Calculated properties

* slab model of the orthorhombic Pca21 Hf0.5Zr0.5O2 (010) surface (free-standing, 6 cation layers), polar axis c, Hf and Zr in alternate planes, 2×1 cell, bare, doped with 1 Si for Hf per 53 Å² cell, dopants in the second cation layer: r²SCAN on r²SCAN+rVV10 geometries (remark: the same calculation in r2SCAN+rVV10 missed its lab check) energy change on moving Si from the middle of the film to this site (negative if favorable) -0.913 eV per Si
* slab model of the monoclinic ZrO2 (111) surface (P21/c, free-standing, 6 cation layers), bare, Si_Zr doping, 1 per 49 Å² cell, dopants in the topmost cation layer: one-shot HSE06 on r²SCAN+rVV10 orbitals and geometries (remark: the same calculation in r2SCAN+rVV10 missed its lab check) energy change on moving Si from the middle of the film to this site (negative if favorable) -1.665 eV per Si